Crystal  System  Method  Remark  Calculated doping-induced band gap change between the host-like band edges [eV]
SiGe (F-43m) with Al on 6.25% of the Si sites (1.5×10²¹ cm⁻³)  ordered alloy, periodic array of neutral dopants, at the undoped r2SCAN lattice, no spin-orbit coupling  HSE06 on r2SCAN geometries  this method missed its lab check  -0.098
Si (Fd-3m) with Sn on 1.85% of the Si sites (9.2×10²⁰ cm⁻³)  periodic array of neutral dopants, at the undoped r2SCAN lattice, no spin-orbit coupling  HSE06 on r2SCAN geometries  this method missed its lab check  -0.064
heavily doped Ge (Fd-3m) with Tl substituting for 1.56% of the host atoms (6.8×10²⁰ cm⁻³)  periodic dopants in the neutral charge state, undoped r2SCAN lattice vectors, spin-orbit effects omitted, bottom of the conduction band taken at L  LAK on r2SCAN geometries  the same calculation in HSE06 missed its lab check  -0.132
SnO2 (P42/mnm) at a substitutional Si doping level of 8.6×10²⁰/cm³ (3.12% of Sn positions)  neutral dopants on a regular lattice, r2SCAN cell of the dopant-free crystal, SOC off  DFT-r2SCAN  the same calculation in HSE06 missed its lab check  -0.157